TlCaTiCl6 [C2/c, monoclinic] by r2SCAN+U+rVV10 shifted to the HSE06 gap => long-wavelength refractive index 1.80, ε∞ 3.24, real refractive index (589 nm) 1.85, long-wavelength refractive-index anisotropy 0.016, birefringence Δn at 589 nm 0.020, direct-transition absorption onset at α = 1 × 10⁴ cm⁻¹ 2.78 eV